* m-HfO2, interstitial Ag, charge +2, spin 1/2, about Ci symmetry, nucleus: Hf with 7 O at 2.04 to 2.22 Å, 2.99 Å from the atom with the most spin, mean of 2 alike: DD-PBE0 on HSE06 geometries (remark: hardly checked against measurements for such a metal; the isotropic part lacks core polarization) isotropic ¹⁷⁷Hf hyperfine coupling a -5.78 MHz, axial ¹⁷⁷Hf hyperfine coupling b (A∥ = a + 2b) -0.26 MHz
* the gas-phase dissociative electron attachment e⁻ + WOCl4(NCMe) → WOCl3(NCMe)⁻ (rearranged) + Cl, NCMe: acetonitrile: r2SCAN-D4//ωB97X-D3(BJ) (remark: not checked against measurements) thermochemical threshold energy at 0 K 0.12 eV
* amorphous In-Ga-Zn oxide (In:Ga:Zn = 1:4:1), O atom (bonded to 2 Ga and 2 Zn at 1.88 to 2.15 Å), defect-free, quenched sample 7: DFT-r2SCAN (remark: such values missed their lab check; a learned potential made the glass) quadrupole coupling C_Q of ¹⁷O -1.56 MHz, field-gradient asymmetry η 0.67
* SiH3 on Cl-precovered Ru(0001) (5.9 Cl/nm²), supercell area of 1.02 nm²: optB88-vdW//rev-vdW-DF2 (remark: the same calculation in rev-vdW-DF2 missed its lab check on clean surfaces) formation energy (against SiH4(g) and H2(g)) -1.61 eV, change in adsorption energy from the clean surface (positive if weaker) 0.76 eV
* amorphous Mo72Si18N10, melt-quenched, atoms at rest: PBEsol + Kubo-Greenwood (remark: the same calculation in r2SCAN missed its lab check on glasses; quenched so fast that a real film may be bonded otherwise; a learned potential made the glass) residual resistivity 137 μΩ cm
* amorphous Si3N4 surface terminated with 4.3 NH2 and 4.3 NH per nm², etch step (*N)2SiF2 + HF(g) → (*N)SiF3 + *NH (HF breaking the Si-N back bond, with a neighbouring group of the surface as the proton's relay; once the site has reacted with 1 HF), Si site with initial bond lengths Si-F 1.59, 1.61 Å and Si-N 1.73, 1.75 Å, breaking the 1.73 Å bond, 1.16 nm² cell: r2SCAN+rVV10 (remark: this method missed its lab check on barriers; its edge-sharing tetrahedra may be unusually reactive; one patch of a glass that a learned potential made; one site of one small amorphous model; the surface is metastable, as it has a lower form) transition-state energy (relative to the separated reactants) 1.17 eV, reverse barrier 1.43 eV
* indium gallium oxide (amorphous, 1 In per 5 Ga), O vacancy holding one H (charge 0; as H on metal; the missing O was bonded to 1 In and 2 Ga; nearest metals Ga at 1.8 Å, Ga at 2.2 Å, In at 2.2 Å, Ga at 2.9 Å and Ga at 3.3 Å): DFT-r2SCAN (remark: not checked against measurements; a learned potential made the glass; it may ionize in a larger cell; this form is never the stable one in HSE06) standard deviation of the whole ESR pattern from In, Ga and H hyperfine splittings 117.9 mT, standard deviation of the whole ESR pattern from In, Ga and H hyperfine splittings (without the nucleus that adds most) 26.0 mT, participation ratio of the spin (as a share of a cell of about 180 atoms) 0.027
* indium gallium oxide (amorphous, 3 In per 1 Ga), O vacancy with one H 3.9 Å away (charge 0; as H on metal; the missing O was bonded to 1 In and 2 Ga; the metals nearest to the vacant site are Ga at 1.4 Å, In at 2.2 Å, In at 2.5 Å, In at 2.6 Å and In at 3.6 Å): HSE06 on r2SCAN geometries (remark: not checked against measurements; a learned potential made the glass; this form is never the stable one in HSE06) standard deviation of the whole ESR pattern from In, Ga and H hyperfine splittings 72.8 mT, standard deviation of the whole ESR pattern from In, Ga and H hyperfine splittings (without the nucleus that adds most) 54.5 mT, participation ratio of the spin (as a share of a cell of about 180 atoms) 0.049
* V2N (space group P-31m, no. 162), vacancy-mediated Au diffusion, substituting for V, as a complex with a vacant V site: PBEsol on r2SCAN geometries (remark: not checked against measurements; the host rearranges differently round the pair and the lone vacancy) solute-vacancy binding energy (positive if they attract) 1.02 eV
* the reaction Mo(N(CH3)2)4* → Mo(N(CH3)2)3* + N(CH3)2* on Mo(110) precovered with 5.7 CH3 per nm², 1.75 nm² cell: r2SCAN+rVV10//rev-vdW-DF2 (remark: the same calculation in rev-vdW-DF2 missed its lab check on clean surfaces' barriers; any barrier to entering the layer is left out) energy of the transition state relative to the gas-phase reactant -0.36 eV
* gaseous NbCl4(OtBu), name: (tert-butoxo)tetrachloroniobium: binary-encounter-Bethe (BEB) theory on G0W0 levels//ωB97X-D3(BJ) (remark: not checked against measurements) peak total electron-impact ionization cross section 31.0 Å², electron energy at the peak of the ionization cross section 72 eV
* one-third dissociated H2S monolayer on zinc-blende ZnS(110) (one molecule per surface Zn, fragments SH and H), band of the free S-H stretch of weakly hydrogen-bonded SH2 bonded to Zn (one mode per cell) at the reacting site after the step S-H* + HfCl4 → S-HfCl3* + HCl, 1.2 nm² surface cell: rev-vdW-DF2 (remark: the product may have lower forms) harmonic wavenumber 2554 cm-1
* bare AlN(10-10), surface Al atom (bonded to 3 N, and to N of the adsorbate; 0.1 Å above the adsorbate-free surface's top heavy atom; one of 2 alike) beside intact adsorbed Hf(NMe2)4, coverage 0.59 per nm²: r2SCAN+rVV10 (remark: partly dissociated, with a bond stretched by over 18%) shortest bond length Al-N 1.80 Å, longest bond length Al-N 1.90 Å, bond length Al-N (to the adsorbate) 1.97 Å
* sphalerite-type GaN with Li and Ta occupying 16.7% and 16.7% of the cation sublattice, respectively, relaxed lattice parameters and positions (zero stress), one Ga32Li8Ta8N48 SQS, no configurational averaging: DFT (LDA) (remark: not checked against measurements) energy relative to the wurtzite phase -22.7 meV per formula unit
* H_i near the Si3N4/GaN(1-100) interface, 0.0 Å into the GaN from interface 2, bonded to 1 N at charge +1, bonded to 1 Si at charge -1, Fermi level at the VBM of GaN, against H2 molecules: DFT-HSE06 (remark: one site in one model; its depth differs with its charge; not checked against measurements) formation energy (charge +1) -2.70 eV, formation energy (charge -1) 4.26 eV
* corundum (Al2O3), Zn–Zr complex (Zn_{Al}–Zr_{Al}), charge 0, atom: O with 2 Al at 1.84 Å, 1 Zr at 2.07 Å and 1 Zn at 2.30 Å, 2.1 Å from the defect: PBEsol ΔSCF on r2SCAN geometries (remark: such values missed their lab check) core-level O 1s binding-energy shift (relative to the perfect crystal) -0.47 eV